ferroelectric orthorhombic HfO2, strontium-yttrium pair (Sr_Hf–Y_Hf), charge 0, spin 1/2, about C1 symmetry, nucleus: Hf with 7 O at 2.06 to 2.20 Å, 2.12 Å from the atom with the most spin | DD-PBE0 on HSE06 geometries (remark: a lower, rearranged state exists; the electron may be partly the host's own; the isotropic part lacks core polarization) | Hf-177 isotropic HFCC -20.7 MHz | ¹⁷⁷Hf anisotropic hyperfine parameter b (A∥ = a + 2b) 0.58 MHz